Computed values

Calculations on a defect pair of Mg incorporated on the Hf sublattice and Nb incorporated on the Hf sublattice (MgHf–NbHf) in m-hafnium(IV) oxide (charge 0, spin 1/2, about C1 symmetry, nucleus: O with 1 Mg at 2.17 Å and 2 Hf at 2.17 to 2.23 Å, with the most spin) with DD-PBE0 on HSE06 geometries (remark: this charge is never the stable one) yield an isotropic hyperfine parameter a for ¹⁷O of -42.1 MHz, a ¹⁷O anisotropic hfi parameter (A∥ − a)/2 of -125 MHz, a ¹⁷O quadrupole coupling constant of -14.7 MHz and a spin density integrated over the atom's Voronoi cell of 0.845 electrons. Calculations on Cr on Zr's site in monoclinic ZrO2 (P21/c) (charge 0, spin 1, about C1 symmetry, nucleus: O with 1 Cr at 1.80 Å and 2 Zr at 2.15 to 2.20 Å, 1.8 Å from the atom with the most spin) with DD-PBE0 on HSE06 geometries yield an isotropic hyperfine parameter a for ¹⁷O of 4.88 MHz, a ¹⁷O anisotropic hfi parameter (A∥ − a)/2 of -5.90 MHz, a ¹⁷O quadrupole coupling constant of -3.10 MHz and a spin density integrated over the atom's Voronoi cell of -0.023 electrons. With DD-PBE0 on HSE06 geometries, we obtain for Co on Al's site in α-Al2O3 (R-3c) (charge -2, spin 1, about C3 symmetry, nucleus: O with 3 Al at 1.78 to 1.90 Å and 1 Co at 2.18 Å, 2.18 Å from the atom with the most spin, mean of 3 alike) an isotropic hyperfine parameter a for ¹⁷O of -17.8 MHz, a ¹⁷O anisotropic hfi parameter (A∥ − a)/2 of -2.83 MHz, a ¹⁷O quadrupole coupling constant of 2.68 MHz and a spin density integrated over the atom's Voronoi cell of 0.023 electrons.